[HSE06 on r²SCAN geometries] non-crystalline InGaZnO₄, In atom (neighbours O at 2.04, 2.08, 2.14, 2.15 and 2.31 Å; nearest metal Ga at 2.97 Å; 2.53 Å from the defect) at an O vacancy holding two H (charge +1; as two H on metals; the missing O was bonded to 2 In, 1 Ga and 1 Zn; nearest metals Ga at 2.1 Å, In at 2.2 Å, Zn at 2.3 Å, In at 2.5 Å and Zn at 3.2 Å) (remark: a learned potential made the glass; the structure isn't a minimum in HSE06; this method's Ga and In couplings were 30 to 70% too small in two measured radicals; the isotropic part lacks core polarization; this form is never the stable one in HSE06): ¹¹⁵In hyperfine tensor average (Axx + Ayy + Azz)/3 = -45.7 MHz, smallest-magnitude eigenvalue of the In-115 hyperfine matrix = -44.4 MHz, intermediate-magnitude principal value of the ¹¹⁵In hyperfine tensor = -45.1 MHz, strongest principal hyperfine coupling to the indium-115 nucleus = -47.5 MHz
[vdW-DF2] WCl₅ on θ = 0.25 ML O (hcp hollows, 2×2) on Ru(0001), coverage 0.99 × 10¹⁴ cm⁻², molecular state (remark: not checked against measurements): ΔE_ads (negative means binding) = -2.21 eV
[DFT (PBEsol)] cubic NiSi₂ (nickel disilicide) (Fm-3m, No. 225), Ni_Si-V_Si pair (remark: not checked against measurements; which defect holds an off-stoichiometry is unsure): E_bind for Si vacancy and Ni on Si's site (positive means attraction) = -0.12 eV
[HSE06+rVV10 on r²SCAN+rVV10 geometries] isolated Sb atom on a suspended pristine 1H-MoSe₂ monolayer, relaxed adsorbed position, 81 atoms per periodic cell of the sheet: energy of the highest occupied state referenced to the atom-side vacuum level = -5.54 eV, E_LUMO vs. vacuum level on the side with the atom = -3.85 eV
[PBE0-D3(BJ)//ωB97X-D3(BJ)] the gas-phase dissociative ionization e⁻ + AlMe(OSiH3) → AlMe⁺ + SiH3O + 2 e⁻ (remark: not checked against measurements): thermochemical onset at 0 K = 11.87 eV
[HSE06 hybrid DFT] Al on Zn's site with added H near the interface of amorphous HfO2 on amorphous InGaZn4O7, 6.8 Å into the amorphous InGaZn4O7 from interface 1 (remark: one site in one model; not checked against measurements): passivation reaction energy at the midgap Fermi level of amorphous InGaZn₄O₇, chemical potential set by H₂ molecules (negative if exothermic) = -1.21 eV
[scalar-relativistic Hartree-Fock] zinc–rhenium neutral-atom pair in isolation, lowest-energy state found, with respect to the isolated atoms (remark: not checked against measurements): interatomic potential at 0.35 Å = 7874.8 eV, interatomic potential at 0.4 Å = 5319.5 eV, interatomic potential at 0.45 Å = 3726.7 eV, interatomic potential at 0.5 Å = 2679.0 eV, interatomic potential at 0.6 Å = 1424.5 eV, interatomic potential at 0.7 Å = 773.2 eV
[optB88-vdW//r²SCAN+rVV10] a-Al₂O₃ (7.2 OH/nm²), inhibitor layer of dichlorodimethylsilane (bound by SiMe2Cl2 + H* → SiC2H6Cl* + HCl), 1.11 nm² supercell (remark: r2SCAN+rVV10 missed its lab check on layers' densities and losses; one patch of a glass that a learned potential made; the slab has a lower form): maximum coverage before sites run out or added molecules gain over 1.0 eV less than the first = 3.6 molecules per nm²